| compound | case | functional | remark | average interatomic distance in the bonds that stretch [Å] |
|---|---|---|---|---|
| Q³ α-cristobalite SiO2(101) surface (4.9 SiOH nm⁻²) | band of the O-H stretch of hydrogen-bonded OH bonded to Si (one mode per cell) at the reacting site after the step O-H* + HfCl4 → O-HfCl3* + HCl, computational cell 1.6 nm² in area | rev-vdW-DF2 | the product may have lower forms | 0.981 |